Calculated properties

* organosilicate glass (SiCOH) with CH3/Si = 2/3 (Si27C18O45H54 model), reaction Si-O + HBr → Si-Br + H-O of one molecule with one Si-O bond, attack at the Si of one SiO3C1 unit, 1.62 Å bond taken as typical, leaving O shared by 2 Si with a bridging angle of 150°: PBE0-D3(BJ) on r2SCAN+rVV10 geometries (remark: not checked against measurements; the glass is a bond-switching model) pre-reactive complex energy relative to the separated reactants (free molecule and empty glass) -0.26 eV
* 4H-SiC with SiO2 films on its polar faces (model 3), Si atom (bonded to 1 F at 1.60 Å and 3 C at 1.87 to 1.89 Å; bonded to the added F; 0.7 Å into the 4H-SiC from the interface at the Si face (0001) of 4H-SiC) at a Si dangling bond (backed by three C) with added F (charge 0; 0.1 Å into the amorphous SiO2 from the interface at the Si face (0001) of 4H-SiC) in a stack: r2SCAN ΔSCF on HSE06 geometries (remark: atoms' shifts narrowly missed their lab check; one small model of the interface; the frozen core made Si's shifts 12% too large in test molecules) Si 2p CLS vs. the mean BE inside defect-free 4H-SiC 0.82 eV
* InGaZnO4 (amorphous, quench rate = 3 K/ps), O atom (bonded to 2 In and 2 Zn; 2.45 Å from the defect) at an O vacancy holding two H (charge +2; as one H on metal and a hydroxyl; the missing O was bonded to 2 In and 1 Zn; nearest metals In at 2.1 Å, Zn at 2.1 Å, In at 2.2 Å, Ga at 2.9 Å and Zn at 3.4 Å): r2SCAN (remark: not checked against measurements; a learned potential made the glass; without the cell's charged background, about 0.2 eV higher per unit of positive charge; with the core hole its sign may differ) initial-state O 1s core-level binding energy shift relative to the O average in the defect-free film 0.35 eV, initial-state ΔBE(O 1s) vs. the same atom without the defect 0.65 eV
* ligand-exchange pathway from SiH3N(CH3)2 + Al(CH3)2Cl to SiH2ClN(CH3)2 + AlH(CH3)2 in the gas phase: transition-state theory with Eckart tunneling on ωB97M-V//ωB97X-D3(BJ) (remark: not checked against measurements) decadic logarithm of the fraction of reactive collisions in the infinite-pressure limit at 100 °C -12.8, decadic logarithm of the fraction of reactive collisions in the infinite-pressure limit at 200 °C -11.5, decadic logarithm of the fraction of reactive collisions in the infinite-pressure limit at 300 °C -10.7, decadic logarithm of the fraction of reactive collisions in the infinite-pressure limit at 400 °C -10.0
* (0001) face of ruthenium with 25% of its hcp hollows filled by oxygen in a 2×2 superstructure, Cl atom (bonded to Si) of intact adsorbed SiCl2, adsorbed at an areal density of 0.99/nm²: RPBE ΔSCF on r2SCAN+rVV10 geometries (remark: its lab check passed, but had no case like this; a bond of the surface opens) Cl 2p3/2 binding energy (referenced to the Fermi level, calibrated to one measured line) 199.00 eV
* Mg/W co-substituted wurtzite AlN with cation-site fractions of 12.5% Mg and 4.17% W, 0 GPa, Al40Mg6W2N48 quasirandom supercell, single configuration, one polar domain: r2SCAN+rVV10 (remark: not checked against measurements) e33 piezoelectric coefficient 1.85 C m⁻², e31 piezoelectric coefficient -0.60 C m⁻², e15 piezoelectric coefficient -0.27 C m⁻², e31,f -1.29 C m⁻²
* process e⁻ + SiH2(OH)2 → SiH2(OH) + OH⁻ (dissociative attachment, gas phase): B2GP-PLYP-D3(BJ)//ωB97X-D3(BJ) (remark: not checked against measurements) thermodynamic energy threshold E_thr at 0 K 3.82 eV
* reactant complex of the gas-phase abstraction Ir(EtCp)(cod) + H → Ir(cyclo[C(CH2CH2)CHCHCHCH])(cod) + H2, doublet; cod: 1,5-cyclooctadiene: r2SCAN-D4//ωB97X-D3(BJ) (remark: not checked against measurements) enthalpy relative to the separated reactants at 298 K -1.3 kJ mol⁻¹
* c-BAs, substitutional Ni on the B site, q = -1, S = 2/2, without phonon–carrier scattering, n_def = 1×10²⁰ cm⁻³: r2SCAN + T-matrix and Boltzmann transport (remark: this method missed its lab check on dopants that give free carriers; leaves out scattering by the defect's spin or reorientation) mean inverse phonon lifetime at 1.5 THz from defect-induced force-constant changes alone 41 ns⁻¹, mean inverse phonon lifetime at 2 THz from defect-induced force-constant changes alone 580 ns⁻¹, mean inverse phonon lifetime at 3 THz from defect-induced force-constant changes alone 82 ns⁻¹, mean inverse phonon lifetime at 4 THz from defect-induced force-constant changes alone 63 ns⁻¹, mean inverse phonon lifetime at 6 THz from defect-induced force-constant changes alone 66 ns⁻¹, mean inverse phonon lifetime at 8 THz from defect-induced force-constant changes alone 56 ns⁻¹
* loss of one H atom from adsorbed CH2CHC to the Ir(111) surface, leaving CHCHC* and H*: RPBE//rev-vdW-DF2 forward activation barrier from the adsorbed reactant 0.80 eV
* Cu (111), bare, tricarbonyl(2,3-dimethylbutadiene)ruthenium adsorbed on a full inhibitor layer of ethanol (bound by EtOH → C2H5O* + ½ H2; 4.7 per nm²), less one molecule per cell,, 1.48 nm² supercell: r2SCAN+rVV10 closest H···Cu contact, H of the molecule to Cu of the surface 2.91 Å, Δz of the precursor's Ru from the undisturbed layer's top heavy atom, positive above it 3.0 Å, net Bader charge of the adsorbed molecule -0.06 e
* amorphous indium-zinc oxide (1:1 In:Zn), O atom (bonded to 3 In and 1 Zn; 3.10 Å from the defect) at interstitial H (charge +1; as a hydroxyl; nearest metals Zn at 2.2 Å, Zn at 2.4 Å, Zn at 2.5 Å, In at 2.6 Å and In at 2.7 Å): r2SCAN (remark: not checked against measurements; a learned potential made the glass; includes a lasting rearrangement of the glass; without the cell's charged background, about 0.2 eV higher per unit of positive charge; with the core hole its sign may differ) initial-state O 1s core-level binding energy shift relative to the O average in the defect-free film -0.02 eV, initial-state ΔBE(O 1s) vs. the same atom without the defect 0.11 eV
* gaseous HfCl3(NEt2), name: trichloro(diethylamido)hafnium: ωB97M-V//ωB97X-D3(BJ) Hf 5d character of the excess-electron orbital in the relaxed anion 64 %, Hf 6s character of the excess-electron orbital in the relaxed anion 18 %, Cl 3p character of the excess-electron orbital in the relaxed anion 8 %, excess-electron MO fraction outside the free atoms' occupied AO shells (optimized anion) 8 %, rms radius of the anion orbital holding the extra electron after geometry relaxation 1.8 Å
* α-Al2O3 [R-3c, No. 167], substitutional Sb on the Al site, net magnetization 1 μB (q = +1), 0 μB (q = 0): HSE06 + one-dimensional multiphonon theory (remark: one charge is never the lowest (negative U); from an extrapolated curve; other routes probably dominate; such values missed their lab check badly, and real capture can be far faster) direct nonradiative multiphonon electron capture cross section at T = 300 K, initial charge state +1 3.3e-21 cm², direct nonradiative multiphonon electron capture cross section at T = 150 K, initial charge state +1 1e-21 cm², direct nonradiative multiphonon electron capture cross section at T = 450 K, initial charge state +1 2.2e-20 cm², electron capture coefficient C_n at 300 K by direct multiphonon capture, initial charge state +1 6.2e-14 cm³/s, thermal activation energy of σ_n near 300 K, electron capture at q = +1 0.09 eV
* interstitial O atom in the vicinity of the a-SiO2/a-InGaZnO4 interface, 3.2 Å into the amorphous InGaZnO4 from interface 2, bonded to 2 In + 1 O at charge +1, bonded to 3 In + 1 Zn at charge -2: HSE06 (remark: one site in one model; this method missed its lab check) a_iso (17O, atom with the most spin, q = -1) -49.1 MHz
* Si dangling bond (three O back bonds) near the SiO2/Si(001) interface (model 2), 2.6 Å into the amorphous SiO2 from interface 1, total charge 0, reaction: Si-H + NH3 → Si-NH2 + H2: HISS (remark: one path at one site in one model; an end point may not be fully relaxed; not checked against measurements) reaction energy (negative = exothermic) -0.23 eV
* an O vacancy with added H near the interface of amorphous Al2O3 on amorphous InGaZnO4, 0.7 Å into the amorphous InGaZnO4 from interface 2: HISS (remark: one site in one model; a lower structure may be missing; the passivant doesn't stay bonded at the defect; an unsure charge correction; not checked against measurements) reaction energy of passivation with H2 as the atomic reservoir, E_F at midgap of amorphous InGaZnO4 (negative if exothermic) -2.20 eV
* LaCl3(10-10), reaction La* + Cl* + HI(g) → LaI* + HCl(g) at a top La atom (originally bonded to 8 Cl), 1.96 nm² cell: RPBE//r2SCAN+rVV10 (remark: not checked against measurements) ΔE_uptake of the ligand 0.04 eV
* N2 adsorbed on the clean TiN(100) surface, undissociated, 0.86 molecules/nm²: r2SCAN+rVV10 (remark: this method missed its lab check; the program warned about an electronic state) ΔE_ads (negative means binding) -0.54 eV
* buckhornite (AuBiPb2Te2S3), r²SCAN meta-GGA geometry, axes labelled b, c, a from longest to shortest: PBEsol (remark: without dispersion, so weakly bound layers or chains may lie too far apart) average carrier speed at the Fermi level 8.42 ×10⁵ m/s
* isolated system of one neutral helium atom and one neutral iron atom, spin-polarized (unrestricted), lowest state found: scalar-relativistic LDA (remark: unlike r2SCAN's) N↑ − N↓ at 0.7 Å separation 2, N↑ − N↓ at 1.3 Å separation 2, N↑ − N↓ at 1.4 Å separation 2
* hydrolytic Ge–Ge scission of Ge(GeH3)(SiH3)(OH)-GeH3, a cluster model for SiGe, in water, microsolvated by 3 additional waters, in pure water, direct adduct-free channel, not the lowest channel located: r2SCAN-D4/SMD//B3LYP-D4 (remark: this method missed its lab check; rough, as a constrained structure stands in for a saddle; ωB97M-V's barriers for Ge and SiGe are far above those from measured etch rates) Gibbs free energy of activation ΔG‡ at 25 °C for the greatest climb from the reactants or any previously reached minimum 144.7 kJ mol⁻¹
* gas-phase reaction Ru(MeCp)(dmpd) → Ru(dmpd) + MeCp, dmpd: 2,4-dimethylpentadienyl: a collision-limit estimate on ωB97M(2)//PBE0-D3(BJ) (remark: not checked against measurements; far from the other functionals) log₁₀ of the upper-bound high-pressure-limit rate coefficient in s⁻¹ at 200 °C -41.5, log₁₀ of the upper-bound high-pressure-limit rate coefficient in s⁻¹ at 300 °C -30.5, log₁₀ of the upper-bound high-pressure-limit rate coefficient in s⁻¹ at 400 °C -22.8
* bare (111)-oriented rhodium surface, Si atom (in ISi; bonded to I, and to 3 Rh of the surface) of reacted SiI4 (split into ISi (on Rh) and 3 × I (on Rh)), adsorbed at an areal density of 1.01/nm²: RPBE ΔSCF on r2SCAN+rVV10 geometries (remark: not checked against measurements; other products may be lower) E_B(Si 2p3/2) + Φ(adsorbate-free surface) − E_B(Si 2p3/2 of Si bonded to 4 I in gas-phase SiI4) -4.11 eV